Calculated properties

InTiTaO6 (space group P-31c) | r2SCAN | nearest-neighbour bond length d(Ti–O): 1.96 Å | nearest-neighbour bond length d(Ta–O): 1.98 Å | nearest-neighbour bond length d(In–O): 2.19 Å
Rh2TaIn (space group I4/mmm) | r2SCAN | second-order elastic constant C11: 272 GPa | second-order elastic constant C12: 196 GPa | second-order elastic constant C13: 185 GPa | second-order elastic constant C33: 331 GPa | second-order elastic constant C44: 89.9 GPa | second-order elastic constant C66: 147 GPa
BaV2F7 (space group P21/c) | HSE06 | magnitude of the largest V magnetic moment within atomic spheres: 2.21 Bohr magnetons
CsY(SO4)2 (space group P-3) | r2SCAN | E_above_hull: 10 meV/atom | crystal binding energy relative to isolated atoms: 5.05 eV/atom | ρ: 3.21 g cm⁻³
HfZr2Ru5Si2 (space group P4/mbm) | r2SCAN | formation energy from the elements: -0.83 eV/atom
Mg5HfAu6 (space group Immm) | r2SCAN | ε″ (interband, 0.5 eV): 138 | ε″ (interband, 0.75 eV): 74 | ε″ (interband, 1 eV): 57 | ε″ (interband, 1.25 eV): 38 | ε″ (interband, 1.5 eV): 26 | ε″ (interband, 2 eV): 14
C8H10Cu2F4N4O2 (space group P21/c) | r2SCAN+rVV10 | second-order elastic constant C46: -3.3 GPa
Na3TmCl6 (space group R-3) | r2SCAN+rVV10 | splitting of the top two valence bands: 0.00 eV